* BiSnInAg₉ in P3m1: PET-OMAD-S (machine-learned potential) E_form 0.00 eV per atom
* HgKCl₃ in Pm3̄m: optB88-vdW (remark: doubtful) near-Fermi-level density of states (DOS, window half-width ≈ 0.2 eV) 0.031 states/eV per atom
* Al₂ScInO₆ in I4̄2m: PBE computed direct band gap 1.802 eV
* Ni₂MgO₃ in P3̄m1, -2% biaxial strain in the (0001) plane: PBEsol magnetic moment per atom 0.67 μB per atom